{"compound": "freestanding Hf0.5Zr0.5O2 membrane with (011) faces and 8 cation layers, derived from the polar oIII polymorph (Pca2_1)", "system": "polar axis: c, ordering: alternate Hf and Zr planes, adsorbates per 37 Å²: 1 NH2⁻ on positive face, 1 H⁺ on negative face", "method": "r2SCAN+rVV10", "remark": "not checked against measurements; sensitive to the arrangement of H; the k-mesh can miss a band edge", "ionisation potential at the positive polar surface [eV]": 5.80, "ionisation energy I of the surface with negative bound charge [eV]": 4.87, "electron affinity χ of the positively poled surface [eV]": 2.74, "E_vac − E_CBM at the negative polar face [eV]": 1.81, "calculated band gap (counting any surface states) [eV]": 3.07}
{"compound": "free-standing cubic (P-43m) HfO2(111) slab with 5 cation layers", "system": "at -3% biaxial strain, bare, held to its symmetry", "method": "one-shot HSE06 on r2SCAN+rVV10 orbitals and geometries", "remark": "not checked against measurements; keeps its phase only while its symmetry is held; the k-mesh can miss a band edge", "ionisation potential at the positive polar surface [eV]": 7.69, "ionisation energy I of the surface with negative bound charge [eV]": 8.27, "electron affinity χ of the positively poled surface [eV]": 1.87, "E_vac − E_CBM at the negative polar face [eV]": 2.45, "calculated band gap (counting any surface states) [eV]": 5.81}
{"compound": "freestanding ZrO2 membrane with (011) faces and 8 cation layers, derived from the polar oIII polymorph (Pca2_1)", "system": "38 Å² surface cell with 1 N on the positive face and 1 F on the negative, each in place of one O, polar along [001]", "method": "HSE06 on r2SCAN+rVV10 geometries", "remark": "this method missed its lab check; the k-mesh can miss a band edge", "IP (bulk VBM, P⁺ surface) [eV]": 7.13, "ionization energy from the bulk VBM at the negative polar surface [eV]": 7.12}